Calculated properties

| formula | space group | method | total spin moment (SOC included) [μB per formula unit] |
|---|---|---|---|
| K2MgNp3O12 | P-1 | r2SCAN+U | 0.94 |
| Np3NaRb4S8 | R-3m | r2SCAN+rVV10 | 9.60 |
| Rb3HgNp2O9 | P-3m1 | DFT (r2SCAN) | 0.94 |
| BiBa4S2 | Cmcm | r2SCAN+rVV10 | 0.98 |
| BiAg2TeO6 | R-3 | DFT (r2SCAN) | 0.73 |
| Ba4MgU3O12 | C2/m | r2SCAN+U | 3.77 |
| monoclinic VTe2 | C2/m | r2SCAN+rVV10 | 1.49 |
| BiTi4Sb | I4mm | DFT (r2SCAN) | 1.77 |
| AlFe5Ta2B2 | P4/mbm | DFT (r2SCAN) | 0.06 |
| Ni14MoW | P4/mmm | DFT (r2SCAN) | 3.17 |
| IrSc6Te2 | P-62m | DFT (r2SCAN) | 0.88 |
| Ir2SrSb2 | P4/nmm | DFT (r2SCAN) | 0.21 |